Simulation summary

crystal; symmetry; functional; remark; excess enthalpy over a mechanical mixture of Fd-3m Ca2Ta2O7 and Fd-3m Sn2Ta2O7 [meV per atom]
Ca3SnTa4O14; R-3m; PBE0; doubtful: it includes the strain energy of another functional's geometry; -4.322